First-principles data

r2SCAN meta-GGA gives Si replacing Al (Si<sub>Al</sub>) in α-Al<sub>2</sub>O<sub>3</sub> (R-3c) (q = -1) a mean Bader charge per atom for 3 Al atoms lying 4.0 Å from the defect center of 2.50 e and a Bader charge on a single O atom at 4.5 Å from the defect centre of -1.67 e.